First-principles data

- Mo2FeGaN [P4/mmm, tetragonal], in the Cr2FeGaN lattice: PBEsol+SOC (remark: doubtful: a control may not isolate what it is meant to, or may not be quite as described) DOS near E_F (about ±0.2 eV) 0.524 states/eV per atom, maximum site-projected spin moment 1.401 Bohr magnetons, maximum absolute m_orb over all atomic sites 0.077 Bohr magnetons
- V2Cu [P-3m1, trigonal]: r²SCAN ρ_calc 7.157 g/cm³, mean NN distance 2.537 Å, cell parameter a 4.179 Å, c 5.076 Å, mean distance d_avg of the 8 nearest atoms from the Cu site 2.558 Å
- Ag2Sn2SiGeSe8 [C2, monoclinic], (010)-plane biaxial strain: -3%, cell clamped out of plane: HSE DOS near E_F (about ±0.4 eV) 0.344 states/eV per atom
- BaPdO3 [P63/mmc, hexagonal]: r²SCAN cell volume per atom 14.8 Å³ per atom
- CrIr4Rh2Pd [P-4m2, tetragonal]: PBEsol+DMFT largest persistent d-electron local moment in the paramagnet 0.576 Bohr magnetons, max. instantaneous d moment 2.119 Bohr magnetons, quasiparticle mass enhancement 1.186
- TiAl3Cu12 [Fmm2], +1% uniaxial strain along [100], other dimensions held: EAM (force field) (remark: doubtful: it relaxed to a cell whose proportions differ from the given one's by over 8%) energy relative to the unstrained structure 0.700 meV per atom, uniaxial stress (tension positive) 1.664 GPa
- W2Ti2STe7 [P3m1, trigonal]: r2SCAN+rVV10 ΔH_f -0.44 eV per atom
- Pb3Si3N8 [P-6], +1.6% biaxial strain in the (0001) plane, other dimensions held: HSE mean NN distance 1.849 Å, minimum first-shell coordination distance d_min of Pb 2.077 Å, distance from Pb to its farthest first-shell neighbor 2.201 Å